At the MACE-MPA-0 (machine-learned potential) level, Mg_{Pd}⁰ (site 3 of 4) in tetragonal Mg2FePd9 intermetallic (space group No. 123) (48-atom cell, from the pure elements) shows a defect formation enthalpy ΔHf of -1.0 eV. At the r²SCAN level, S_{W}⁰ (site 2 of 2) in trigonal Ta2W2S3Se5 (space group No. 156) (36-atom cell, from the pure elements) (remark: doubtful: it includes the strain energy of another functional's geometry) shows a defect formation enthalpy ΔHf of 4.9 eV.